Calculations on bis(ethylcyclopentadienyl)ruthenium adsorbed on a full inhibitor layer of benzoic acid (bound by PhCOOH + OH* → C7H5O2* + H2O; 3.4 per nm²), less one molecule per cell, on amorphous SiO2 with 4.1 OH/nm² (surface cell area 1.45 nm²) with transition-state theory on r2SCAN+rVV10 (remark: not checked against measurements; one patch of a glass that a learned potential made; the slab has a lower form; with estimated vibrations) yield an activation energy of non-dissociative desorption at 250 °C (Arrhenius) of 1.13 eV, a log10(A_des / s⁻¹) for molecular desorption at 250 °C of 18.2, a log10 of the molecular desorption rate constant in s⁻¹ at 150 °C of 4.7, a log10 of the molecular desorption rate constant in s⁻¹ at 250 °C of 7.3 and a log10 of the molecular desorption rate constant in s⁻¹ at 350 °C of 9.1.

With transition-state theory on rev-vdW-DF2//r2SCAN+rVV10, we obtain for tetrakis(dimethylamido)hafnium adsorbed on bare cubic TaN(100), distorted (1.54 nm² cell) (remark: not checked against measurements; a structure isn't fully relaxed; includes a rearrangement of the surface; its electronic state is in doubt; the ideal slab's distortion is peculiar to this cell) an activation energy of non-dissociative desorption at 250 °C (Arrhenius) of 3.28 eV, a log10 of the molecular desorption rate constant in s⁻¹ at 150 °C of -15.3, a log10 of the molecular desorption rate constant in s⁻¹ at 250 °C of -7.8, a log10 of the molecular desorption rate constant in s⁻¹ at 350 °C of -2.7 and a log10 of the molecular desorption rate constant in s⁻¹ at 450 °C of 0.9.

Calculations on bis(1-dimethylamino-2-propoxo)copper adsorbed on a-Si3N4 with an areal density of 4.3 per nm² for NH2 and 4.3 per nm² for NH (surface cell area 2.33 nm²) with transition-state theory on rev-vdW-DF2//r2SCAN+rVV10 (remark: not checked against measurements; one patch of a glass that a learned potential made; the slab has a lower form) yield an activation energy of non-dissociative desorption at 250 °C (Arrhenius) of 1.05 eV, a log10 of the molecular desorption rate constant in s⁻¹ at 150 °C of 6.0, a log10 of the molecular desorption rate constant in s⁻¹ at 250 °C of 8.4, a log10 of the molecular desorption rate constant in s⁻¹ at 350 °C of 10.0 and a log10 of the molecular desorption rate constant in s⁻¹ at 450 °C of 11.2.

With transition-state theory on optB88-vdW//r2SCAN+rVV10, we obtain for MoF6 adsorbed on hydroxylated monoclinic HfO2(-111) surface with 2.3 terminal and 2.3 bridging OH groups per nm² (surface cell area 1.31 nm²) (remark: not checked against measurements; includes a rearrangement of the surface; the adsorbed molecule has a nearly broken bond; the reference surface relaxed to a lower form) an activation energy of non-dissociative desorption at 250 °C (Arrhenius) of 2.10 eV, a log10 of the molecular desorption rate constant in s⁻¹ at 150 °C of -6.2, a log10 of the molecular desorption rate constant in s⁻¹ at 250 °C of -1.4, a log10 of the molecular desorption rate constant in s⁻¹ at 350 °C of 1.8 and a log10 of the molecular desorption rate constant in s⁻¹ at 450 °C of 4.1.

With transition-state theory on optB88-vdW//r2SCAN+rVV10, we obtain for AlCl3 adsorbed on a full inhibitor layer of aniline (bound by aniline → C6H6N* + ½ H2; 5.4 per nm²), less one molecule per cell, on bare Cu(111) surface (surface cell area 1.48 nm²) (remark: not checked against measurements; it binds more strongly between the inhibitors; rates may be too high at low temperature; with estimated vibrations) an activation energy of non-dissociative desorption at 250 °C (Arrhenius) of 0.97 eV, a log10 of the molecular desorption rate constant in s⁻¹ at 150 °C of 4.9, a log10 of the molecular desorption rate constant in s⁻¹ at 250 °C of 7.1 and a log10 of the molecular desorption rate constant in s⁻¹ at 350 °C of 8.6.

Calculations on MoCl5 adsorbed on a full inhibitor layer of butanethiol (bound by BuSH → C4H9S* + ½ H2; 5.3 per nm²), less one molecule per cell, on (2×1)-O/W(110) with 1/2 ML of O at 3-fold sites (surface cell area 1.70 nm²) with transition-state theory on optB88-vdW//r2SCAN+rVV10 (remark: not checked against measurements; each molecule is taken to wait as the bound ion; the adsorbed precursor is ionized, so this holds only at about one per cell; the reference layer relaxed to a lower form; with estimated vibrations) yield an activation energy of non-dissociative desorption at 400 °C (Arrhenius) of 1.55 eV, a log10 of the molecular desorption rate constant in s⁻¹ at 250 °C of 1.9, a log10 of the molecular desorption rate constant in s⁻¹ at 400 °C of 5.2 and a log10 of the molecular desorption rate constant in s⁻¹ at 550 °C of 7.3.

Calculations on MoO2Cl2 adsorbed on a full inhibitor layer of pyridine (bound by pyridine → C5H4N* + H*; 2.0 per nm²), less one molecule per cell, on amorphous MoO3 with 4.1 OH per nm² (a model of molybdenum's native oxide) (1.46 nm² cell) with transition-state theory on r2SCAN+rVV10 (remark: not checked against measurements; a better pose may have been missed; its electronic state is in doubt; one patch of a glass that a learned potential made; with estimated vibrations) yield an activation energy of non-dissociative desorption at 400 °C (Arrhenius) of 1.15 eV, a log10(A_des / s⁻¹) for molecular desorption at 400 °C of 18.1, a log10 of the molecular desorption rate constant in s⁻¹ at 250 °C of 7.0, a log10 of the molecular desorption rate constant in s⁻¹ at 400 °C of 9.5 and a log10 of the molecular desorption rate constant in s⁻¹ at 550 °C of 11.0.

With transition-state theory on optB88-vdW//r2SCAN+rVV10, we obtain for tricarbonyl(2,3-dimethylbutadiene)ruthenium adsorbed on amorphous Si2N2O with surface coverages of 1.7 nm⁻² for NH2, 3.4 nm⁻² for OH and 3.4 nm⁻² for NH (surface cell area 1.18 nm²) (remark: not checked against measurements; one patch of a glass that a learned potential made; the slab has a lower form) an activation energy of non-dissociative desorption at 250 °C (Arrhenius) of 0.87 eV, a log10 of the molecular desorption rate constant in s⁻¹ at 150 °C of 8.2, a log10 of the molecular desorption rate constant in s⁻¹ at 250 °C of 10.3, a log10 of the molecular desorption rate constant in s⁻¹ at 350 °C of 11.6 and a log10 of the molecular desorption rate constant in s⁻¹ at 450 °C of 12.5.

With transition-state theory on ωB97M-V//r2SCAN+rVV10, we obtain for bis(acetylacetonato)dioxomolybdenum adsorbed on Si(100)-(2×1), with one H on each dimer atom (2.36 nm² cell) (remark: not checked against measurements) an activation energy of non-dissociative desorption at 250 °C (Arrhenius) of 0.83 eV, a log10 of the molecular desorption rate constant in s⁻¹ at 150 °C of 7.9, a log10 of the molecular desorption rate constant in s⁻¹ at 250 °C of 9.8, a log10 of the molecular desorption rate constant in s⁻¹ at 350 °C of 11.1 and a log10 of the molecular desorption rate constant in s⁻¹ at 450 °C of 11.9.

With transition-state theory on optB88-vdW//r2SCAN+rVV10, we obtain for dicobalt hexacarbonyl tert-butylacetylene adsorbed on a full inhibitor layer of (dimethylamino)trimethylsilane (bound by SiMe3(NMe2) → SiC5H14N* + ½ H2; 1.9 per nm²), less one molecule per cell, on bare Ru(0001) (1.57 nm² cell) (remark: not checked against measurements; with estimated vibrations) an activation energy of non-dissociative desorption at 250 °C (Arrhenius) of 6.38 eV, a log10 of the molecular desorption rate constant in s⁻¹ at 150 °C of -53.4, a log10 of the molecular desorption rate constant in s⁻¹ at 250 °C of -38.8 and a log10 of the molecular desorption rate constant in s⁻¹ at 350 °C of -29.0.

With transition-state theory on r2SCAN+rVV10, we obtain for bis(ethylcyclopentadienyl)ruthenium adsorbed on a full inhibitor layer of butanethiol (bound by BuSH → C4H9S* + H*; 4.4 per nm²) on clean (010) surface of orthorhombic NiSi (Pnma, b < a and b < c) (surface cell area 1.13 nm²) (remark: not checked against measurements; the slab has a lower form; with estimated vibrations) an activation energy of non-dissociative desorption at 250 °C (Arrhenius) of 0.71 eV, a log10(A_des / s⁻¹) for molecular desorption at 250 °C of 18.2, a log10 of the molecular desorption rate constant in s⁻¹ at 150 °C of 9.7, a log10 of the molecular desorption rate constant in s⁻¹ at 250 °C of 11.4 and a log10 of the molecular desorption rate constant in s⁻¹ at 350 °C of 12.5.

Calculations on tetrakis(dimethylamido)hafnium adsorbed on bare β-Mo2N(001) (surface cell area 1.44 nm²) with transition-state theory on optB88-vdW//r2SCAN+rVV10 (remark: not checked against measurements; its electronic state is in doubt; r2SCAN+rVV10's magnetism here may be an artefact; the slab has a lower form) yield an activation energy of non-dissociative desorption at 250 °C (Arrhenius) of 3.55 eV, a log10 of the molecular desorption rate constant in s⁻¹ at 150 °C of -18.7, a log10 of the molecular desorption rate constant in s⁻¹ at 250 °C of -10.6, a log10 of the molecular desorption rate constant in s⁻¹ at 350 °C of -5.1 and a log10 of the molecular desorption rate constant in s⁻¹ at 450 °C of -1.2.

With transition-state theory on ωB97M-V//r2SCAN+rVV10, we obtain for H2O adsorbed on a full inhibitor layer of ethanol (bound by EtOH + OH* → C2H5O* + H2O; 4.7 per nm²) on amorphous Ta2O5 with 4.7 OH/nm² (surface cell area 1.27 nm²) (remark: r2SCAN+rVV10 missed its lab check on layers' densities and losses; one patch of a glass that a learned potential made; the slab has a lower form) an activation energy of non-dissociative desorption at 250 °C (Arrhenius) of 0.55 eV, a log10 of the molecular desorption rate constant in s⁻¹ at 150 °C of 9.8, a log10 of the molecular desorption rate constant in s⁻¹ at 250 °C of 11.1, a log10 of the molecular desorption rate constant in s⁻¹ at 350 °C of 11.9 and a log10 of the molecular desorption rate constant in s⁻¹ at 450 °C of 12.5.

With transition-state theory on rev-vdW-DF2//r2SCAN+rVV10, we obtain for H2 adsorbed on amorphous TiO2 with 4.1 OH per nm² after the reaction O-H* + MoCp2H2 → O-MoH(C5H5)2* + H2 (surface cell area 1.46 nm²) (remark: not checked against measurements; one patch of a glass that a learned potential made) an activation energy of non-dissociative desorption at 250 °C (Arrhenius) of 0.01 eV, a log10 of the molecular desorption rate constant in s⁻¹ at 150 °C of 12.3, a log10 of the molecular desorption rate constant in s⁻¹ at 250 °C of 12.3, a log10 of the molecular desorption rate constant in s⁻¹ at 350 °C of 12.3 and a log10 of the molecular desorption rate constant in s⁻¹ at 450 °C of 12.3.

Calculations on bis(ethylbenzene)molybdenum adsorbed on model native oxide of W: a-WO3, 4.1 OH nm⁻² (surface cell area 1.46 nm²) with transition-state theory on optB88-vdW//r2SCAN+rVV10 (remark: not checked against measurements; an electron probably moves on adsorption; one patch of a glass that a learned potential made; the adsorbed molecule is an ion) yield an activation energy of non-dissociative desorption at 250 °C (Arrhenius) of 1.76 eV, a log10 of the molecular desorption rate constant in s⁻¹ at 150 °C of -2.7, a log10 of the molecular desorption rate constant in s⁻¹ at 250 °C of 1.3, a log10 of the molecular desorption rate constant in s⁻¹ at 350 °C of 4.0 and a log10 of the molecular desorption rate constant in s⁻¹ at 450 °C of 6.0.

With transition-state theory on rev-vdW-DF2//r2SCAN+rVV10, we obtain for Mo(CO)6 adsorbed on a full inhibitor layer of acetic acid (bound by AcOH → C2H3O* + O* + ½ H2; 3.9 per nm²), less one molecule per cell, on bare Mo(110) (1.54 nm² cell) (remark: not checked against measurements; with estimated vibrations) an activation energy of non-dissociative desorption at 250 °C (Arrhenius) of 0.52 eV, a log10 of the molecular desorption rate constant in s⁻¹ at 150 °C of 10.2, a log10 of the molecular desorption rate constant in s⁻¹ at 250 °C of 11.4 and a log10 of the molecular desorption rate constant in s⁻¹ at 350 °C of 12.2.

Calculations on MoO2Cl2 adsorbed on a full inhibitor layer of (dimethylamino)trimethylsilane (bound by SiMe3(NMe2) → SiC5H14N* + ½ H2; 2.0 per nm²), less one molecule per cell, on bare tetragonal W2N(001), of the β-Mo2N type (1.46 nm² cell) with transition-state theory on optB88-vdW//r2SCAN+rVV10 (remark: not checked against measurements; a better pose may have been missed; its electronic state is in doubt; the slab has a lower form; with estimated vibrations) yield an activation energy of non-dissociative desorption at 400 °C (Arrhenius) of 5.10 eV, a log10 of the molecular desorption rate constant in s⁻¹ at 250 °C of -29.7, a log10 of the molecular desorption rate constant in s⁻¹ at 400 °C of -18.7 and a log10 of the molecular desorption rate constant in s⁻¹ at 550 °C of -11.8.

With transition-state theory on r2SCAN+rVV10, we obtain for MoCl5 adsorbed on a full inhibitor layer of butanal (bound by butanal → C4H7O* + ½ H2; 5.4 per nm²), less one molecule per cell, on bare Pt(111) (1.67 nm² cell) (remark: not checked against measurements; it binds more strongly between the inhibitors; rates may be too high at low temperature; the adsorbed precursor is ionized, so this holds only at about one per cell; the reference layer relaxed to a lower form; with estimated vibrations) an activation energy of non-dissociative desorption at 400 °C (Arrhenius) of 1.04 eV, a log10(A_des / s⁻¹) for molecular desorption at 400 °C of 16.8, a log10 of the molecular desorption rate constant in s⁻¹ at 250 °C of 6.8, a log10 of the molecular desorption rate constant in s⁻¹ at 400 °C of 9.1 and a log10 of the molecular desorption rate constant in s⁻¹ at 550 °C of 10.5.

Calculations on bis(acetylacetonato)dioxomolybdenum adsorbed on a full inhibitor layer of (dimethylamino)trimethylsilane (bound by SiMe3(NMe2) + H* → SiC3H9* + C2H7N; 2.7 per nm²), less one molecule per cell, on amorphous Al2O3 with 7.2 OH/nm² (surface cell area 1.11 nm²) with transition-state theory on HSE06-D3(BJ)//r2SCAN+rVV10 (remark: not checked against measurements; crowded by its periodic images; one patch of a glass that a learned potential made; the slab has a lower form; with estimated vibrations) yield an activation energy of non-dissociative desorption at 250 °C (Arrhenius) of 1.59 eV, a log10 of the molecular desorption rate constant in s⁻¹ at 150 °C of 1.8, a log10 of the molecular desorption rate constant in s⁻¹ at 250 °C of 5.4 and a log10 of the molecular desorption rate constant in s⁻¹ at 350 °C of 7.9.

With transition-state theory on optB88-vdW//r2SCAN+rVV10, we obtain for HfCl4 adsorbed on a full inhibitor layer of butanethiol (bound by BuSH → C4H9S* + ½ H2; 5.7 per nm²), less one molecule per cell, on bare Ir(111) surface (surface cell area 1.59 nm²) (remark: not checked against measurements; with estimated vibrations) an activation energy of non-dissociative desorption at 250 °C (Arrhenius) of 0.76 eV, a log10 of the molecular desorption rate constant in s⁻¹ at 150 °C of 8.2, a log10 of the molecular desorption rate constant in s⁻¹ at 250 °C of 10.0 and a log10 of the molecular desorption rate constant in s⁻¹ at 350 °C of 11.1.

Calculations on (dimethylamino)dimethyl(3,3,3-trifluoropropyl)silane adsorbed on clean TiN(100) (surface cell area 1.16 nm²) with transition-state theory on optB88-vdW//r2SCAN+rVV10 (remark: not checked against measurements) yield an activation energy of non-dissociative desorption at 250 °C (Arrhenius) of 1.28 eV, a log10 of the molecular desorption rate constant in s⁻¹ at 150 °C of 4.9, a log10 of the molecular desorption rate constant in s⁻¹ at 250 °C of 7.9, a log10 of the molecular desorption rate constant in s⁻¹ at 350 °C of 9.9 and a log10 of the molecular desorption rate constant in s⁻¹ at 450 °C of 11.2.

With transition-state theory on HSE06-D3(BJ)//r2SCAN+rVV10, we obtain for (cyclopentadienyl)tris(dimethylamido)hafnium adsorbed on model of the native oxide film on cobalt, wurtzite CoO(0001) with bridging OH at a surface density of 5.7 nm⁻² (surface cell area 1.40 nm²) (remark: not checked against measurements; includes a rearrangement of the surface) an activation energy of non-dissociative desorption at 250 °C (Arrhenius) of 1.58 eV, a log10 of the molecular desorption rate constant in s⁻¹ at 150 °C of 4.6, a log10 of the molecular desorption rate constant in s⁻¹ at 250 °C of 8.2, a log10 of the molecular desorption rate constant in s⁻¹ at 350 °C of 10.6 and a log10 of the molecular desorption rate constant in s⁻¹ at 450 °C of 12.3.

Calculations on trichloro(cyclopentadienyl)hafnium adsorbed on disordered RuO2/Ru(0001) with 3.8 OH nm⁻², a stand-in for ruthenium's native oxide (surface cell area 1.57 nm²) with transition-state theory on r2SCAN+rVV10 (remark: not checked against measurements; a structure isn't fully relaxed; includes a change of the surface's moments; one patch of a glass that a learned potential made) yield an activation energy of non-dissociative desorption at 250 °C (Arrhenius) of 2.23 eV, a log10(A_des / s⁻¹) for molecular desorption at 250 °C of 19.0, a log10 of the molecular desorption rate constant in s⁻¹ at 150 °C of -7.5, a log10 of the molecular desorption rate constant in s⁻¹ at 250 °C of -2.4, a log10 of the molecular desorption rate constant in s⁻¹ at 350 °C of 1.0 and a log10 of the molecular desorption rate constant in s⁻¹ at 450 °C of 3.5.

With transition-state theory on optB88-vdW//r2SCAN+rVV10, we obtain for MoO2Cl2 adsorbed on a full inhibitor layer of (dimethylamino)trimethylsilane (bound by SiMe3(NMe2) → SiC5H14N* + H*; 2.7 per nm²), less one molecule per cell, on bare CoSi2(111), ending in a Si-Co-Si trilayer (1.10 nm² cell) (remark: not checked against measurements; with estimated vibrations) an activation energy of non-dissociative desorption at 400 °C (Arrhenius) of 2.28 eV, a log10 of the molecular desorption rate constant in s⁻¹ at 250 °C of -2.7, a log10 of the molecular desorption rate constant in s⁻¹ at 400 °C of 2.2 and a log10 of the molecular desorption rate constant in s⁻¹ at 550 °C of 5.3.